Compound; Space group; Case; Functional; Remark; Result
Ti_Si close to the Si4O5N2–Si(001) interface; -; 3.1 Å into the Si from interface 1; HISS; one site in one model; ε(0/-1) − E_VBM, Si 0.87 eV
beta-Si3N4; -; Ag substitutional on Si, charge +1, spin 2, about Cs symmetry, nucleus: N with 2 Si at 1.69 to 1.71 Å and 1 Ag at 2.02 Å, 3.35 Å from the atom with the most spin, mean of 2 alike; r2SCAN on HSE06 geometries; the ground state is unsure; "CQ(¹⁴N) 1.93 MHz; site spin magnetisation (Voronoi-cell integration) 0.494 electrons"
α-cristobalite SiO2(101) with 4.9 single silanols per nm²; -; band of the symmetric N-C stretch of CH3 bonded to N (3 modes per cell) at the reacting site after the step Ge-O-H* + Hf(NMe2)4 → Ge-O-Hf(NMe2)3* + HNMe2 (earlier: GeCl4 binds at O-H and loses Cl as HCl, then H2O replaces the grafted group's Cl with OH, releasing HCl (three times)), 1.6 nm² cell; r2SCAN+rVV10; "such values missed their lab check in r2SCAN+rVV10; the product may have lower forms"; "lowest harmonic normal-mode frequency within the band 958 cm⁻¹; max. harmonic freq. in the band 981 cm⁻¹"
4H-SiC; -; C–Sc complex (C(Si)–Sc(Si)), 4H polytype, charge -1, on the Si site with 4 C at 1.88 to 1.89 Å; r²SCAN; such values missed their lab check; "initial-state Si 2p core-level shift (CLS) in binding energy vs. pristine bulk, mean over 2 atoms 4.1 Å from the defect centre -0.50 eV; initial-state ΔBE(Si 2p) vs. defect-free crystal (single atom at r = 4.5 Å from defect center) -0.37 eV"
short-circuited Mo(110)/Hf0.5Zr0.5O2(001)/Mo(110) capacitor with a polar Pca2_1 film; -; 8 cation planes thick, ordered alloy, bcc Mo strained to fit the film, abrupt single-domain model, polarization counted from cubic fluorite, with Sr in place of all the outermost cations and 1 O removed for each outermost cation at its top interface, polarized away from the top interface; RPBE on r2SCAN+rVV10 geometries; not checked against measurements; Ez in the film (+z along the out-of-plane polarization) -4.0 MV/cm
monoclinic ZrO2; P2_1/c, monoclinic; Sc–vacancy complex (Sc(Zr)–V(O)), in its lowest form at each charge; HSE06; "the supercell may bias an open shell's anisotropy; its two charges lie on unlike sites or axes; not checked against measurements"; "defect level E(0/-1) − Ev, hydrostatic strain with ΔV/V₀ = -1.5% 4.516 eV; defect level E(0/-1) − Ev, hydrostatic strain with ΔV/V₀ = +1.5% 4.485 eV; ε(0/-1) − E_VBM at -2% biaxial (001) strain 4.655 eV; ε(0/-1) − E_VBM at +2% biaxial (001) strain 4.385 eV; (0/-1) charge transition level above the VBM at -1% strain under uniaxial stress along [100] 4.537 eV; (0/-1) charge transition level above the VBM at +1% strain under uniaxial stress along [100] 4.463 eV"
InAs(110) at zero adsorbate coverage; -; "etch step *InCl2 + Cl2(g) → *InCl2-Cl + Cl (on 1 As) (Cl2 splitting its Cl-Cl bond; once the site has reacted with 2 Cl2), 1.57 nm² cell"; r2SCAN+rVV10; "the saddle covers only a later part of the step; the saddle may be that of another motion"; "zero-point correction to the activation barrier from the adsorbed state 0.00 eV; change in zero-point energy from the separated reactants to the transition state 0.00 eV"
Ga-doped rock-salt MgO (2 Ga replacing Mg, 1 Mg vacancy, 16 formula units); -; lowest arrangement found, stress-free, space group I4/mmm, pseudocubic axes a ≤ b ≤ c; LDA; not checked against measurements; "lattice constant a 4.155 Å; b-axis lattice constant 4.155 Å; lattice parameter c 4.168 Å; unit-cell volume per formula unit (V/Z) 17.99 Å^3"